Computed values

compound & space group & functional & remark & ionization energy [eV] \\
\hline
ZnTlB$_{5}$O$_{10}$ (100) surface & Ibam, No. 72 & DFT-r2SCAN & - & 6.85 \\
AuPdCs$_{2}$I$_{5}$ (102) surface & P4/mmm, No. 123 & DFT-r2SCAN & - & 4.92 \\
PaCu$_{2}$RbS$_{4}$ (001) surface & Cmcm, No. 63 & DFT-r2SCAN & - & 2.84 \\
AuNdS$_{2}$ (0001) surface & R$\bar{3}$m, No. 166 & r²SCAN+rVV10 & 4f levels left out & 5.73 \\